Computed values

Formula	Space group	System	Functional	Remark	Result
wurtzite GaN	P63mc	interstitial Ti, charge +2, spin 1, about C3v symmetry, nucleus: Ga with 4 N at 1.90 to 2.03 Å and 1 Ti at 2.65 Å, 2.65 Å from the atom with the most spin, mean of 3 alike	HSE06	the sign means little, as η is near 1	⁶⁹Ga quadrupole coupling constant 28.0 MHz; nuclear quadrupole coupling asymmetry η 0.95
β-gallium(III) oxide	C2/m	defect pair of a H interstitial defect and C at the O position (H_i–C_O), charge 0, spin 1/2, on the O site with 3 Ga at a mean 1.91 Å, about Cs symmetry, nucleus: Ga with 5 O at 1.94 to 2.08 Å and 1 C at 2.09 Å, 2.09 Å from the atom with the most spin, mean of 2 alike	HSE06	this charge is never the stable one	⁶⁹Ga quadrupole coupling constant -9.98 MHz; nuclear quadrupole coupling asymmetry η 0.87; ∫(ρ↑ − ρ↓) dV over the atom's Voronoi cell 0.054 electrons; s-projected spin magnetization within the atom's PAW sphere 0.011 electrons; site-projected net spin of p character (PAW sphere) 0.029 electrons; d contribution to the site's PAW-sphere spin magnetisation 0.018 electrons
IGZO	P2/m	Mn at the Ga position (Mn_Ga), Ga and Zn ordered in rows, charge +1, spin 3/2, about Cs symmetry, nucleus: Ga with 5 O at 1.86 to 2.17 Å, 3.36 Å from the atom with the most spin, mean of 2 alike	PBEsol on HSE06 geometries	-	⁶⁹Ga quadrupole coupling constant 9.51 MHz; ∫(ρ↑ − ρ↓) dV over the atom's Voronoi cell 0.010 electrons